Calculated properties

- interstitial H atom in the vicinity of the a-Al2O3/a-InGaZnO4 interface, z = 1.7 Å into a-InGaZnO4 (z = 0 at interface 1), nearest bonded atoms 1 O at q = +1, 1 Ga and 1 In at q = -1, εF = ε_VBM of a-InGaZnO4, μ set by molecular H2: r2SCAN (remark: one site in one model; its depth differs with its charge; not checked against measurements) defect formation energy E_f for q = -1 3.36 eV
- CH3C(O)O + O → CH2C(O)O + OH reaction with all species adsorbed on Mo(111): harmonic transition-state theory on r2SCAN+rVV10//rev-vdW-DF2 (remark: the same calculation in rev-vdW-DF2 missed its lab check on barriers) log10 of the forward rate coefficient in s⁻¹ per surface site at 200 °C, for unit coverages of the reactants 6.1, log10 of the forward rate coefficient in s⁻¹ per surface site at 300 °C, for unit coverages of the reactants 7.0, log10 of the forward rate coefficient in s⁻¹ per surface site at 400 °C, for unit coverages of the reactants 7.7, log10 of the reverse rate coefficient in s⁻¹ per surface site at 300 °C, for unit coverages of the reacting species 9.4
- gas-phase dissociation SeMe2 → SeMe + CH3: B2GP-PLYP-D3(BJ)//ωB97X-D3(BJ) (remark: not checked against measurements) bond strength (BDE, 0 K) 2.55 eV
- amorphous indium-gallium oxide (2:1 In:Ga), O atom (neighbours Ga at 1.89 Å (which has 4 O), Ga at 1.89 Å (4 O), In at 2.27 Å (5 O), In at 2.47 Å (6 O)), defect-free quenched configuration #1: r2SCAN ΔSCF (remark: not checked against measurements; a learned potential made the glass) O 1s BE shift vs. mean O BE of the defect-free film 1.03 eV